Calculated properties

r2SCAN on HSE06 geometries predicts that the Mo_In-F_i associate in bixbyite In2O3 in No. 206 (charge 0, spin 1, on the In site with 6 O at a mean 2.19 Å, about C1 symmetry, nucleus: In with 6 O at 2.13 to 2.22 Å, 3.35 Å from the atom with the most spin) (remark: rough, as it's sensitive to the k-mesh; the isotropic part lacks core polarization) has a Fermi contact hyperfine parameter a of ¹¹⁵In of 104 MHz and a ¹¹⁵In dipolar hyperfine coupling T (A∥ = A_iso + 2T) of 1.10 MHz.